Calculated properties

LiTaO3 (R3c), LiNbO3-type structure, in tension along [10-10], other stresses relaxed by r²SCAN (remark: on a coarse k-mesh that may miss the band edges) → E<sub>g</sub> at σ<sub>max</sub>(r2SCAN) 3.97 eV
CSi (No. 186), cleavage along a (0001) plane decorated with H interstitials, 4H polytype, 24.4 H per nm² or 2 per primitive cell of the plane, neutral cell, cut between atomic planes 1.89 Å apart, with Si outermost on one side and C on the other by r²SCAN (remark: the guests by themselves already part the crystal; on a k-mesh that may miss the band edges) → theoretical band-gap energy at an unrelaxed cleavage opening of 0.25 Å 2.58 eV, theoretical band-gap energy at an unrelaxed cleavage opening of 0.45 Å 2.62 eV, theoretical band-gap energy at an unrelaxed cleavage opening of 0.52 Å 2.63 eV, theoretical band-gap energy at an unrelaxed cleavage opening of 0.65 Å 2.65 eV, theoretical band-gap energy at an unrelaxed cleavage opening of 0.9 Å 2.69 eV, theoretical band-gap energy at an unrelaxed cleavage opening of 1.4 Å 2.76 eV
HfO2 (P21/c), baddeleyite structure, axes a < b < c, β = 100°, in shear on (110) along [001], other stresses relaxed by HSE06 on r²SCAN geometries (remark: on a coarse k-mesh that may miss the band edges) → E<sub>g</sub> at σ<sub>max</sub>(r2SCAN) 5.70 eV
Ge (No. 227), in uniaxial strain normal to (100), lateral lattice held by HSE06 on r²SCAN geometries (remark: on a coarse k-mesh that may miss the band edges) → E<sub>g</sub> at σ<sub>max</sub>(r2SCAN) 0.00 eV
Σ43 (335)[1-10] symmetric tilt grain boundary in diamond-cubic Si by PBEsol (remark: from thin grains and few k-points, so it can be tenths of an eV off; may depend on the cell's size) → theoretical energy gap 0.73 eV
AsGa (No. 216), periodically ordered alloy containing 1 Mg_Ga per 8 Ga lattice sites, neutral Ga7MgAs8 cell of symmetry F-43m, in shear on (111) along [11-2], other stresses relaxed by HSE06 on r²SCAN geometries (remark: on a coarse k-mesh that may miss the band edges) → HOMO–LUMO gap at the maximum r2SCAN stress (zero if the dopant introduces carriers) 0.00 eV
Al<sub>2</sub>O<sub>3</sub> (No. 167), corundum-type structure, in tension along [2-1-13], other stresses relaxed by r²SCAN (remark: on a k-mesh that may miss the band edges) → theoretical bandgap under a tensile strain of 0% 7.19 eV, theoretical bandgap under a tensile strain of 1% 7.14 eV, theoretical bandgap under a tensile strain of 2.5% 6.97 eV, theoretical bandgap under a tensile strain of 5% 6.67 eV, theoretical bandgap under a tensile strain of 7.5% 6.35 eV, theoretical bandgap under a tensile strain of 8.8% 6.19 eV
BN (No. 216), in tension along [100], other stresses relaxed by r²SCAN (remark: on a k-mesh that may miss the band edges; past the first instability in r2SCAN) → theoretical bandgap under a tensile strain of 27.5% 2.56 eV, theoretical bandgap under a tensile strain of 30% 2.38 eV, theoretical bandgap under a tensile strain of 32.5% 2.21 eV, theoretical bandgap under a tensile strain of 35% 2.04 eV, theoretical bandgap under a tensile strain of 37.5% 1.83 eV, theoretical bandgap under a tensile strain of 40% 1.45 eV
Σ11 (113)[1-10] symmetric tilt grain boundary in diamond-cubic C by r²SCAN (remark: from thin grains and few k-points, so it can be tenths of an eV off) → theoretical energy gap 4.02 eV
GaSb (No. 216), cleavage fracture on (110) planes, cut between atomic planes 2.17 Å apart, with Ga and Sb outermost on both sides by r²SCAN (remark: on a k-mesh that may miss the band edges) → theoretical band-gap energy at an unrelaxed cleavage opening of 0.15 Å 0.31 eV, theoretical band-gap energy at an unrelaxed cleavage opening of 0.3 Å 0.26 eV, theoretical band-gap energy at an unrelaxed cleavage opening of 0.45 Å 0.23 eV, theoretical band-gap energy at an unrelaxed cleavage opening of 0.6 Å 0.20 eV, theoretical band-gap energy at an unrelaxed cleavage opening of 0.68 Å 0.18 eV, theoretical band-gap energy at an unrelaxed cleavage opening of 0.8 Å 0.16 eV
N<sub>4</sub>Si<sub>3</sub> (No. 176), β-Si3N4-type structure, in uniaxial strain normal to (11-20), lateral lattice held by r²SCAN (remark: on a coarse k-mesh that may miss the band edges) → E<sub>g</sub> at σ<sub>max</sub>(r2SCAN) 1.75 eV
PtSi (No. 62), unsupported (010) film with a thickness of 0.18 nm, made, 1 atomic layer by RPBE on rescaled r²SCAN geometries (remark: as cut, the layer is separate chains rather than a bonded sheet; partly reconstructed from the ideal cut) → theoretical bandgap 0.05 eV [experimental value: undoped PtSi (B31, Pnma): band gap 0 eV (a metal, no gap)]